DFT results

Within RPA+rSE@PBEsol//r²SCAN+rVV10, HF adsorbate on NH2-modified α-cristobalite SiO2(101) (NH2: 4.9 nm⁻²) (coverage 0.61 per nm², intact) (remark: not checked against measurements; the surface is metastable, as it has a lower form) is found to have an E_slab+ads − E_slab − E_ads,free of -0.66 eV.
Within rev-vdW-DF2//r²SCAN+rVV10, B2H6/Si(100)-(2×1) with NH2 and H on opposite ends of each dimer and every NH2 on the same side of the row (coverage 0.85 per nm², intact) (remark: not checked against measurements) is found to have an E_slab+ads − E_slab − E_ads,free of -0.23 eV.
RuO4 adsorbed on Ru(0001) with a precoverage of 5.9 NH nm⁻² (1.02 nm² cell) was studied in optB88-vdW//rev-vdW-DF2 (remark: the same calculation in rev-vdW-DF2 missed its lab check on clean surfaces; an adsorbed state may be short-lived), where its chemisorption or physisorption energy (negative if bound) equals -4.03 eV.
SiH3(NMe2) adsorbed on bare monoclinic HfO2(001) (coverage 0.95 per nm², intact) was studied in rev-vdW-DF2//r²SCAN+rVV10 (remark: not checked against measurements; the surface is metastable, as it has a lower form; at best metastable, as a reacted form is lower in r2SCAN+rVV10; a bond of the surface opens), where its E_slab+ads − E_slab − E_ads,free equals -1.67 eV.
XeF2 on bare alpha-Al2O3(0001) (coverage 0.73 per nm², intact) was studied in r²SCAN+rVV10 (remark: not checked against measurements; at best metastable, as a reacted form is lower in r2SCAN+rVV10), where its E_slab+ads − E_slab − E_ads,free equals -1.52 eV.